Task: estimate the DFT-PBEsol result for Hg3Cd3S5Se [P3m1, no. 156] (remark: without LO-TO splitting).
Answer: ω_max(Γ) 289 cm-1

Q: What does DFT-r2SCAN give for MoNi3Zn2 [P4/mmm]?
A: The formation energy from the elements is -0.16 eV per atom.

Q: What does WC give for ScRuGa [P-62m]?
A: The average volume per atom is 16.0 Å³/atom.

Task: estimate the DFT-r2SCAN result for CsCo2P2 [I4/mmm, no. 139] (uniaxial [001] strain of -0.8%).
Answer: wavenumber of the lowest-lying optical phonon at the Brillouin zone centre (negative if imaginary) 75.00 cm-1

Task: estimate the DFT-r2SCAN result for Rb2HfIBr5 [I4mm].
Answer: average volume per atom 36.3 Å³/atom

Q: What does MACE-MPA-0 (machine-learned potential) give for Mg4Se3Te [Cm]?
A: The average volume per atom is 28.9 Å³/atom.

Task: estimate the EV93 result for CaCdSe2 [R-3m, no. 166].
Answer: electron effective mass m* 0.18 m₀

Task: estimate the DFT-r2SCAN result for ordered Mg0.25Zn0.75Se0.5Te0.5 [P3m1, no. 156] (-3.6% (0001) biaxial strain) (remark: without LO-TO splitting).
Answer: ω_max(Γ) 325 cm-1